Q: What does r²SCAN on HSE06 geometries give for a complex of aluminum-site beryllium and aluminum-site calcium in wurtzite aluminum nitride (charge -1, spin 1/2, about C1 symmetry, nucleus: Al with 4 N at 1.86 to 1.90 Å, 1.9 Å from the atom with the most spin)?
A: The aluminum-27 nuclear quadrupole coupling eQV_zz/h is -4.08 MHz and the net unpaired spin inside the atomic Voronoi polyhedron is -0.003 electrons.